DFT results

| formula | system | method | remark | U_eff [eV] |
|---|---|---|---|---|
| N_O defect in amorphous InGaZnO$_4$ with a low mass density of 5.53 g cm⁻³ | at an O site originally bonded to Ga at 1.87 Å, In at 2.11 Å, In at 2.24 Å, In at 2.42 Å | DD-PBE0 | a learned potential made the glass; not checked against measurements, and a related check on crystals missed; a single hole may be bound too weakly; one site in one model; includes a lasting rearrangement of the glass | -0.83 |